Computed values

Compound & Symmetry & Theory & abs. cross section per particle volume (small sphere in water, 400–700 nm) [μm²/μm³] & abs. cross section per particle volume (small sphere in water, 700–1350 nm) [μm²/μm³] \\
\hline
NbTeSe$_{4}$ & C2/c, #15 & r²SCAN+rVV10 & 14 & 5.0 \\